intermetallic Fe5GaSn2 (Cmmm) by r²SCAN -> calculated band gap Eg 0.00 eV
CdAt2 (R-3m), isolated sheet, 1 monolayer by PET-MAD-S 1.6+D3(BJ) (machine-learned potential) -> formation energy from the elements -0.61 eV/atom
SrIr2SnSb (P4/nmm) by HSE -> density of states within about 0.2 eV of the Fermi energy 0.437 states/eV per atom
Al3B2As5 (I-4m2) by HSE -> calculated maximum gap around the Fermi energy 1.279 eV, calculated energy separation between the highest filled and lowest empty states 1.279 eV
Mg3BN3 (P4/mmm), Ni replacing B, 1 out of 4 by HSE -> calculated energy separation between the highest filled and lowest empty states 0.000 eV, total magnetization of the cell 1 Bohr magnetons, largest single-site spin moment (m_max) 1.256 Bohr magnetons
ZrSn4S10 (zirconium tin sulfide) (C2/m), isolated sheet, N = 2 layers by HSE06+D3(BJ) -> calculated direct gap Eg,dir 2.215 eV
intermetallic Ca4AuAg2In (R-3m) by SG4 -> density of states within about 0.4 eV of the Fermi energy 0.600 states/eV per atom
Y2ZrRh3 (P-3m1), (10-10) surface, 16.3 Å film by r²SCAN -> calculated band gap Eg 0.00 eV
Ta2W4Ga7B (tantalum tungsten gallium boride) (C2) by r²SCAN -> calculated band gap Eg 0.00 eV
InGaAs2 (Pmc21), (010) surface, 7.2 Å film by MGGAC -> calculated direct gap Eg,dir 1.947 eV; vs lab value: bulk Ga0.5In0.5As (alloy, F-43m): band gap = 0.81 eV
InAlBP3(11-20) slab (P3m1), slab thickness = 9.3 Å by HSE -> E_vac − E_CBM 4.26 eV
Ta2MoWSi2C6 (Cm) by PET-OMAD-S (machine-learned potential) -> formation energy from the elements 0.22 eV/atom
intermetallic TiRuRhAl(1 1 0) slab (F-43m), slab thickness = 10.6 Å by r²SCAN -> calculated band gap Eg 0.00 eV
Co2NiCu (I-4m2), (100) surface, 7.0 Å film by r²SCAN -> density of states within about 0.2 eV of the Fermi energy 0.743 states/eV per atom, electron spin polarization in an energy window around EF -70.60 %, largest single-site spin moment (m_max) 1.984 Bohr magnetons
CaPb2Te3 (calcium lead telluride) (Immm), (0 1 0) surface, slab thickness = 6.4 Å by GGA-PBEsol -> E_vac − E_CBM 3.14 eV
Cr4ZnC2P(11-20) slab (P-6m2), slab thickness = 4.3 Å by DFT-LDA (remark: doubtful: it includes the strain energy of another functional's geometry) -> γ_surf 2.68 J/m²